Calculated properties

interstitial Fe atom in amorphous hydrogenated silicon nitride, a-SiN:H, containing 20 at.% H, EF = (E_VBM + E_CBM)/2 | r²SCAN+rVV10 on r²SCAN geometries (remark: not checked against measurements; the glass is a bond-switching model; no lower charge was tried; the guest binds to a flaw of the glass in some cells) | preferred charge state: 0.00 e
Si-O bond cleavage of cluster Si(CH₂CH₂CF₃)(OH)₂-OSiH₃ (modelling a low-k film or a silane monolayer) by aqueous HF, associative pathway, 3 additional explicit waters, etchant concentration 1 mol/L | ωB97M-V/C-PCM//B3LYP-D4 (remark: this method missed its lab check) | Gibbs free energy of the reactant complex relative to the separated reactants at 25 °C: 28.4 kJ/mol | ΔG at 25 °C from the separated reactants to the first transition state (Si–F bond formation with hydrogen transfer): 71.2 kJ/mol | relative free energy ΔG of the adduct IM1 at 25 °C (separated reactants taken as zero): 63.8 kJ/mol | Gibbs free energy change from the separated reactants to the second intermediate, an adduct, at 25 °C: 48.3 kJ/mol | G(product complex) − G(separated reactants) at 25 °C: 15.9 kJ/mol
non-crystalline In-Zn oxide of metal composition In:Zn = 2:1, O atom (bonded to 3 In at 2.07 to 2.16 Å), quenched sample no. 7, free of defects | DFT-r2SCAN (remark: such values missed their lab check; a learned potential made the glass) | nuclear quadrupole coupling constant C_Q of ¹⁷O: 3.43 MHz | EFG asymmetry parameter η: 0.81
the reactant complex of the gas-phase abstraction Ti(CH3)2Cp2 + O → Ti(CH2)(CH3)Cp2 + OH, triplet | ωB97M-V//ωB97X-D3(BJ) (remark: not checked against measurements) | ΔH_298 with respect to the isolated reactants: -7.2 kJ/mol